First-principles data

CdSe, (110) film, about 13 Å thick, with Te for the outermost Se; PBE+D4; ionisation energy 5.24 eV